Compound  Theory  Remark  Adatom binding energy at the foot of the step, relative to the free atom (negative if bound) [eV]
isolated Ru adatom at the A-type step (square microfacet) of Ru(0001), with every third edge site occupied by W  r2SCAN+rVV10  this method missed its lab check on metal adatoms; the slab's magnetism may be an artefact; the added element's arrangement is assumed  -6.511